Crystal & Space group & Theory & Result & experiment \\
\hline
AsBrCl4 & F-43m & rev-vdW-DF2 & mass density 2.10 g/cc; total density of states (TDOS) at E$_F$ 2.346 per eV per atom & - \\
orthorhombic NiYbC$_2$ & Amm2 & r2SCAN meta-GGA & mass density 8.91 g/cc; energy relative to the most stable decomposition products -94 meV per atom; cohesive energy 5.84 eV/atom; total density of states (TDOS) at E$_F$ 1.19 per eV per atom & - \\
V2O5 & P4/n & r²SCAN+rVV10 & mass density 3.58 g/cc; energy relative to the most stable decomposition products -63 meV per atom; cohesive energy 5.95 eV/atom & V2O5 (orthorhombic, Pmmn): cohesive energy = 3802 kJ/mol (atomization energy at 0 K); V2O5 (shcherbinaite, Pmmn): density = 3.36 g/cm³ (synthetic) \\
ScMo2C3 & Immm & r2SCAN meta-GGA & mass density 7.03 g/cc; cohesive energy 6.61 eV/atom; total density of states (TDOS) at E$_F$ 0.444 per eV per atom & - \\
monoclinic Mo$_2$SbS$_2$ & P2$_1$/m & r²SCAN+rVV10 & mass density 6.64 g/cc; energy relative to the most stable decomposition products -13 meV per atom; cohesive energy 4.81 eV/atom; total density of states (TDOS) at E$_F$ 0.36 per eV per atom & - \\
Ti3Ir2PtGa3 & P-62m & r2SCAN meta-GGA & mass density 11.30 g/cc; cohesive energy 5.60 eV/atom; total density of states (TDOS) at E$_F$ 0.229 per eV per atom & - \\
Hf6TcH & I-4m2 & r2SCAN meta-GGA & mass density 12.94 g/cc; energy relative to the most stable decomposition products 74 meV per atom; cohesive energy 6.03 eV/atom; total density of states (TDOS) at E$_F$ 0.95 per eV per atom & - \\
monoclinic AlLuB$_2$O$_6$ & C2/c & r2SCAN meta-GGA & mass density 6.28 g/cc; energy relative to the most stable decomposition products 32 meV per atom; cohesive energy 6.86 eV/atom & - \\
Li2TiN2 & I-42d & r²SCAN+rVV10 & mass density 2.85 g/cc; energy relative to the most stable decomposition products 85 meV per atom; cohesive energy 4.74 eV/atom & - \\
wolframite-type NbScO$_4$ & - & r2SCAN meta-GGA & mass density 4.80 g/cc; energy relative to the most stable decomposition products -54 meV per atom; cohesive energy 7.00 eV/atom & - \\
tetragonal Pt$_2$CaO$_4$ & P4$_2$/mmc & r2SCAN meta-GGA & mass density 8.89 g/cc; energy relative to the most stable decomposition products 118 meV per atom; cohesive energy 4.87 eV/atom; total density of states (TDOS) at E$_F$ 0.65 per eV per atom & - \\
hexagonal HfO & P$\bar{6}$2m & r2SCAN meta-GGA & mass density 12.98 g/cc; energy relative to the most stable decomposition products 80 meV per atom; cohesive energy 7.39 eV/atom; total density of states (TDOS) at E$_F$ 0.01 per eV per atom & - \\
trigonal SnGaBaH & P$\bar{3}$m1 & r2SCAN meta-GGA & mass density 5.58 g/cc; energy relative to the most stable decomposition products 15 meV per atom; cohesive energy 3.23 eV/atom & - \\
SrZn5 & P6/mmm & r2SCAN meta-GGA & mass density 6.32 g/cc; total density of states (TDOS) at E$_F$ 0.34 per eV per atom & - \\
monoclinic MgBiTe$_2$I & C2/m & r2SCAN meta-GGA & mass density 5.99 g/cc; energy relative to the most stable decomposition products 38 meV per atom; cohesive energy 2.64 eV/atom & - \\
hexagonal GaPtTh & P$\bar{6}$2m & r2SCAN meta-GGA & mass density 12.94 g/cc; energy relative to the most stable decomposition products -42 meV per atom; cohesive energy 5.96 eV/atom; total density of states (TDOS) at E$_F$ 0.35 per eV per atom & - \\
monoclinic GaCuSi$_2$As$_4$ & Pc & r2SCAN meta-GGA & mass density 4.83 g/cc; cohesive energy 3.64 eV/atom & - \\
triclinic Zn$_2$Si$_5$O$_{12}$ & P1 & r2SCAN meta-GGA & mass density 3.02 g/cc; cohesive energy 5.88 eV/atom & - \\
rhombohedral Ag$_3$Cs$_2$BH$_4$ & R3m & r²SCAN+rVV10 & mass density 4.63 g/cc; energy relative to the most stable decomposition products 44 meV per atom; cohesive energy 2.91 eV/atom; total density of states (TDOS) at E$_F$ 0.16 per eV per atom & - \\
CsIn4Bi3 & P4/mmm & r²SCAN+rVV10 & mass density 7.25 g/cc; cohesive energy 2.51 eV/atom; total density of states (TDOS) at E$_F$ 0.417 per eV per atom & - \\
PbBi12O20 & I23 & r2SCAN meta-GGA & mass density 9.25 g/cc; energy relative to the most stable decomposition products 7 meV per atom; cohesive energy 3.89 eV/atom & - \\
monoclinic AlBiO$_3$ & Cm & r2SCAN meta-GGA & mass density 7.92 g/cc; cohesive energy 5.13 eV/atom & AlBiO3 (perovskite, R3c): density = 8.201 g/cm³ (from unit-cell volume) \\
triclinic Zn$_2$P$_2$Se$_6$ & P$\bar{1}$ & vdW-DF3-opt2 & mass density 4.64 g/cc; energy relative to the most stable decomposition products 26 meV per atom & - \\
FeSbTe & P21/c & r2SCAN meta-GGA & mass density 8.24 g/cc; energy relative to the most stable decomposition products 111 meV per atom; cohesive energy 3.14 eV/atom & density = 7.97 g/cm³ (arsenopyrite type, 298 K, X-ray density) \\